## solid Dy(iPr-guan)3, P-1 molecular crystal with 2 formula units in the primitive unit cell
PBE0-D4//rev-vdW-DF2 results
remark: the same calculation in rev-vdW-DF2 missed its lab check on differences between like compounds
energy of sublimation in the static-lattice approximation: 119.8 kJ mol⁻¹
subl. enthalpy (298 K): 116.5 kJ mol⁻¹
static sublimation energy (D4 dispersion term only): 154.1 kJ mol⁻¹

## GaN(10-10) with NH2 on every surface Ga and H on every surface N, one per atom, reaction N-H* + SiMe3(NMe2) → N-SiMe3* + HNMe2 (first ligand exchange), 0.99 nm² supercell
r²SCAN+rVV10 results
remark: not checked against measurements
adsorption energy of the reactant before it reacts (negative values mean binding): -0.62 eV
ΔE_rxn from the separated reactants to the separated products: -0.26 eV
energy of the adsorbed products relative to the separated reactants, before desorption: -0.68 eV
ΔE_des of the gaseous product: 0.42 eV

## Br atom elimination from SiOClBr upon gas-phase electron capture to leave the SiOCl⁻ anion
ωB97M-V//ωB97X-D3(BJ) results
remark: not checked against measurements
E_th (thermochemical, 0 K): 0.33 eV

## reaction Co(acac)2* → Co(CH3C(O)CHC(CH2)O)(acac)* + H* on Al/Co-terminated CoAl(110), acac: acetylacetonate
optB88-vdW//rev-vdW-DF2 results
remark: the same calculation in rev-vdW-DF2 missed its lab check
forward activation barrier from the adsorbed reactant: 0.07 eV
apparent activation barrier, referenced to the gas-phase reactant: -2.50 eV

## clean NiSi(010) (Pnma setting, b the shortest axis), reacted SiMe3Cl (split into C3H9Si (on Si) and Cl (on Si)), surface coverage 0.89 nm⁻²
r²SCAN on r²SCAN+rVV10 geometries results
remark: the thin slab distorts; the surface is metastable, as it has a lower form; other products may be lower
work function with the adsorbate present: 4.50 eV

## wurtzite AlN with Mg on 8.33% of the cation sites and O on 8.33% of the anion sites, stress-free, one quasi-random Al44Mg4N44O4 cell, lowest unconstrained path found for polarization reversal in 48 formula units
r²SCAN+rVV10 results
saddle-point volume per cation site: 21.38 Å³
c/a at the transition state: 1.611
calculated E_g (at the transition state): 4.11 eV

## gas-phase reaction Ir(acac)(cod) + NH3 → Ir(NH2)(cod) + Hacac, acac: acetylacetonato, cod: 1,5-cyclooctadiene
PBE0-D3(BJ) results
remark: not checked against measurements; a species has a lower, rearranged form
reaction enthalpy at 298 K: 170.4 kJ mol⁻¹
ΔrS(298 K, 1 bar): 65 J/(mol K)

## amorphous 5:1:3 indium-gallium-zinc oxide, O atom (bonded to 2 In and 2 Zn; 2.91 Å from the defect) at interstitial H (charge +1; as a hydroxyl; nearest metals Zn at 2.3 Å, Zn at 2.6 Å, In at 2.6 Å, In at 2.6 Å and Ga at 2.8 Å)
r2SCAN results
remark: such values missed their lab check; a learned potential made the glass
oxygen-17 quadrupolar coupling C_Q: 3.70 MHz
EFG asymmetry parameter η: 0.88

## one iron atom on an unsupported 1H-WS2 monolayer with two neighbouring columns of sulfur removed, at its final position after adsorption
r²SCAN+rVV10 results
remark: this method missed its lab check
vertical distance from the sheet midplane: 1.73 angstrom

## Y2Ni12As7 (P-6), r2SCAN structure
r²SCAN + Boltzmann transport with a constant mean free path results
remark: this method missed its lab check; so anisotropic that a polycrystal's value can lie far from the mean
low-field Hall coefficient R_0 for H ∥ a at T = 295 K: 5.76 ×10⁻¹⁰ m³/C
ordinary weak-field Hall coefficient at 295 K with the field along the c axis (negative for electron-like carriers): 10.8 ×10⁻¹⁰ m³/C
295 K ordinary Hall coeff. (low field, avg. over directions, − for electrons, + for holes): 7.43 ×10⁻¹⁰ m³/C

## free-standing (110) slab of tetragonal (P42/nmc) HfO2 with 2 cation layers, indexed with a = 3.6 Å, b = 3.6 Å, c = 5.2 Å, coverage of 2 H2O per 26 Å² on each surface
LDA on r²SCAN+rVV10 geometries results
remark: the same calculation in r2SCAN+rVV10 missed its lab check
surface energy per unit area (mean of both faces, relative to the crystal and free H2O at 0 K): -0.65 J/m²

## H atom elimination from SiHFBr2 upon gas-phase electron capture to leave the SiFBr2⁻ anion
CCSD(T)//ωB97X-D3(BJ) results
remark: not checked against measurements
E_th (thermochemical, 0 K): 0.95 eV